At the optB88-vdW//rev-vdW-DF2 level, the H-elimination step cyclo[CH2CH2CH2CH2CH2CH]* → cyclo[CH2CH2CH2CH2CHCH]* + H* on a RuAl(110) slab with Al/Ru termination (remark: not checked against measurements) shows a ΔE of reaction with adsorbates at infinite separation of -0.56 eV. According to RPBE//rev-vdW-DF2, the reaction Ir(cod)(Cp)* + H* → Ir(cod)* + CpH* on Ir(211) (cod: 1,5-cyclooctadiene) (remark: this method puts whole depositions too far uphill; an adsorbate's ring lies on the surface, and has nearly left its metal) has a ΔE of reaction with adsorbates at infinite separation of -1.85 eV. At the optB88-vdW//rev-vdW-DF2 level, the reaction Ti(N(CH3)2)2Cl2* + H* → Ti(N(CH3)2)2Cl* + HCl* on Si/Ti-terminated Ti5Si3(0001) (remark: this method puts whole depositions too far uphill; the program warned about an electronic state) shows a ΔE of reaction with adsorbates at infinite separation of 2.39 eV. At the rev-vdW-DF2//r2SCAN+rVV10 level, the etch step (*Ge)SiI3 + I(g) → *Ge• + SiI4(g) (I• breaking the last Si-Ge back bond, from the Si side) on mono-H-terminated Ge(111), one H per top-layer Ge (periodic surface cell, 1.25 nm² in area) (remark: not checked against measurements; its electronic state is in doubt; without the halogen atom's spin-orbit coupling) shows a reaction energy from the separated reactants to the separated products of -0.70 eV and an E(adsorbed products) − E(separated reactants) of -1.11 eV. According to rev-vdW-DF2, on-surface decomposition of Al(CH3CH(CH2)CH3)2I* to Al(CH3CH(CH2)CH3)2* and I* on Al/Cu-terminated η2-CuAl(001) (b < c < a convention) (remark: this method puts whole depositions too far uphill) has a ΔE of reaction with adsorbates at infinite separation of -0.01 eV. At the r2SCAN+rVV10//rev-vdW-DF2 level, the reaction Ni(CH3CH(CH2)CH3)Cl* → NiCl* + CH3CH(CH2)CH3* on Al-terminated NiAl(100) (remark: this method puts whole depositions too far uphill) shows a ΔE of reaction with adsorbates at infinite separation of -0.11 eV. At the RPBE//rev-vdW-DF2 level, the reaction Cu(cod)* → Cu(cyclo[CCH2CH2CHCHCH2CH2CH])* + H* on Al/Cu-terminated θ-CuAl2(101) (cod: 1,5-cyclooctadiene) (remark: this method puts whole depositions too far uphill) shows a ΔE of reaction with adsorbates at infinite separation of 0.23 eV. According to RPBE//r2SCAN+rVV10, the etch step (*Si)2(*SiCl)SiCl + FNO(g) → (*Si)(*SiCl)SiClF + *Si(NO) (FNO breaking the Si-Si back bond) on dimerized Si(100)-(2×1) with one terminal Si-Cl bond per dimer atom (simulation box with 1.18 nm² in-plane area) (remark: not checked against measurements; other bonds change too) has a product energy relative to the separated reactants of -3.95 eV. According to rev-vdW-DF2, the dissociation step *CH3OH → *CH3 + *OH on the (110) facet of CoSi2 terminated by both Co and Si (remark: not checked against measurements) has a ΔE of reaction with adsorbates at infinite separation of -1.36 eV. According to RPBE//rev-vdW-DF2, the reaction Al(Me-amd)Cl* → AlCl* + Me-amd* on Al-terminated Ni2Al3(10-11) (Me-amd: N,N'-dimethylacetamidinate) (remark: this method puts whole depositions too far uphill) has a ΔE of reaction with adsorbates at infinite separation of -0.53 eV. At the rev-vdW-DF2 level, the splitting of surface-bound CH3CH2I into surface-bound CH3CHI and H on the ruthenium (0001) surface already carrying 1.9 ethylcyclopentadienyl ligands per square nanometer (slab area 1.59 × 10⁻¹⁴ cm² per cell) (remark: not checked against measurements) shows a ΔE of reaction with adsorbates at infinite separation of 1.48 eV. According to rev-vdW-DF2, hydrogen abstraction from CH3OH* by hfac* yielding CH3O* and Hhfac* on the (100) face of rhodium (Hhfac: hexafluoroacetylacetone (enol), hfac: hexafluoroacetylacetonate) (remark: not checked against measurements) has a ΔE of reaction with adsorbates at infinite separation of -0.37 eV.